Computed values

At the TASK level, O vacancy in the vicinity of the a-InGaZn₄O₇/a-Al₂O₃ interface (5.0 Å into the amorphous InGaZn4O7 from interface 2, at a site bonded to 1 Ga + 3 In + 1 Zn) (remark: one site in one model; a metastable level in HSE06; the glass itself may hold the carrier; not converged with the cell's size; a lower structure may be missing; the same calculation in HSE06 missed its lab check) shows a thermodynamic charge-state transition energy (+2/+1) measured from the valence band top of amorphous InGaZn₄O₇ of 1.55 eV.